Calculated properties

formula  space group  system  method  remark  result
methyl-terminated OSG (SiCOH) with Me/Si ≈ 0.67 (Si27C18O45H54 cell)  -  reaction Si-O + H2O → Si-OH + H-O of one molecule with one Si-O bond, for one representative 1.63 Å Si–O bond, attacked Si coordinated by 3 O and 1 C, leaving O by 2 Si, Si–O–Si angle 145°  rev-vdW-DF2 on r2SCAN+rVV10 geometries  the same calculation in r2SCAN+rVV10 missed its lab check on reaction energies; the glass is a bond-switching model  E(product) − E(empty glass) − E(free molecule) -0.05 eV
gas-phase dissociative electron attachment e⁻ + GeMe2F → GeMe2 + F⁻  -  -  B2GP-PLYP-D3(BJ)//ωB97X-D3(BJ)  not checked against measurements; a structure keeps a stray imaginary mode  Eth (thermochemical, 0 K) 1.02 eV
short-circuited Pt(001)/BaTiO3(001)/Pt(001) capacitor with a tetragonal P4mm film  -  17 cation planes thick, ending in BaO, at -3% biaxial strain, fcc Pt strained to fit the film, single domain  r2SCAN+rVV10  this method missed its lab check; an interface reacted; includes any change in the interface's bonding  change in the interfacial barrier EC − EF on ferroelectric switching (P away from minus toward the electrode) -0.30 eV; n-type Schottky barrier shift for P away from the electrode relative to P toward it, rescaled to a thick ferroelectric layer -0.29 eV; effective screening length λ -0.024 Å
Pca2_1 Hf0.5Zr0.5O2:(Y,Sc) with 6.25% Y and 6.25% Sc on the cation sublattice and 3.12% charge-compensating V_O on the O sublattice  -  zero external stress, single Hf14Zr14Y2Sc2O62 SQS cell, concerted ferroelectric switching by O migration across the cation layers via Pbcm  r2SCAN+rVV10  the polar phase is strongly distorted  volume per cation site at the transition state 33.62 Å³; calculated band gap Eg (at the transition state) 4.06 eV
reaction NiCp(NO)(g) + 2 SiH3N(CH3)2(g) → NiSi2(s) + CpH(g) + 2 CH3NCH2(g) + 7/2 H2(g) + NO(g)  -  -  r2SCAN+rVV10//rev-vdW-DF2  this method missed its lab check, putting depositions too far uphill  ΔEel for the reaction 2.67 eV; Gibbs free energy change at 200 °C for gaseous reactants and products each at 1 bar -0.51 eV; Gibbs free energy change at 300 °C for gaseous reactants and products each at 1 bar -1.08 eV; Gibbs free energy change at 400 °C for gaseous reactants and products each at 1 bar -1.65 eV
dissociation of adsorbed COOH into adsorbed COH and O on Ir(111)  -  -  rev-vdW-DF2  not checked against measurements  reaction energy for separately adsorbed reactants and products 0.19 eV
bare α-Al2O3(0001)  -  C atom (bonded to O and 2 C, and to O of the surface) of intact adsorbed hexafluoroacetylacetone (enol), coverage 0.73 per nm²  HSE06 ΔSCF on r2SCAN+rVV10 geometries  not checked against measurements; at best metastable, as a reacted form is lower; a bond of the surface opens  relative C 1s binding energy (zero at C bonded to O and 2 C in Hhfac vapour, 1.23, 1.43 and 1.54 Å from the neighbouring heavy atoms) -0.27 eV
amorphous InGaZnO4 cooled from the melt at 270 K/ps  -  Ga atom (bonded to 4 O; 3.82 Å from the defect) at an O vacancy (charge +2; the missing O was bonded to 2 In and 1 Ga; nearest metals In at 2.6 Å, In at 2.6 Å, Zn at 2.8 Å, In at 2.9 Å and Ga at 3.1 Å)  r2SCAN  not checked against measurements; a learned potential made the glass; without the cell's charged background, about 0.2 eV higher per unit of positive charge; with the core hole its sign may differ  Ga 1s binding energy shift in the initial-state approximation, relative to the Ga mean in the pristine film 0.20 eV; defect-induced initial-state shift in the Ga 1s binding energy of the same atom 0.16 eV
an adatom of Ti on free-standing monolayer phosphorene  -  -  r2SCAN+rVV10  the same atoms are lower as another defect; such values missed their lab check  ε(+/0) − Ev 0.29 eV; Ec − ε(+/0) 0.74 eV; ε(+1/0) − E_vac -4.90 eV
HfF4(100) surface  -  reaction Hf(CF3COO)2* + F* + CF3COOH(g) → Hf(CF3COO)3* + HF(g) at a top Hf atom (originally bonded to 6 F), A = 1.52 nm² per surface cell  RPBE//r2SCAN+rVV10  not checked against measurements  reaction energy of the ligand's uptake 0.42 eV
initially unpassivated tungsten (110) surface with oxygen adsorbed to an areal density of 21.2 atoms/nm²  -  removal of one surface atom as WO2(g), A = 0.85 nm² per surface cell  RPBE//r2SCAN+rVV10  not checked against measurements; a rebuilt layer, which a real surface needn't reach; an upper bound; this coverage is unstable against its neighbours, or a lower structure was missed  energy of removal at the most favourable site found, using surface ligands where any are needed 4.31 eV
rutile TiO2  P42/mnm  interstitial H, charge +1  r2SCAN  such values missed their lab check, which had only other elements  Ti 2p initial-state CLS (binding-energy scale, perfect-crystal reference) of one atom at a distance of 2.4 Å from the defect centre -0.19 eV; initial-state EB(defective) − EB(pristine) for Ti 2p, averaged over 2 atoms 2.5 Å from the defect center -0.06 eV; Ti 2p initial-state CLS (binding-energy scale, perfect-crystal reference) of one atom at a distance of 2.6 Å from the defect centre -0.08 eV; initial-state EB(defective) − EB(pristine) for Ti 2p, averaged over 2 atoms 3.1 Å from the defect center -0.03 eV